Computed values

Crystal  Space group  Method  Static dielectric constant
Ba3SeF3  R-3, no. 148  r2SCAN and r2SCAN+rVV10  12
SnMnZnO4  P4122, no. 91  r2SCAN+U and HSE06  11
NiBaO2  Cmcm, no. 63  r2SCAN+U  33
CeHf7O16  P1  r2SCAN  24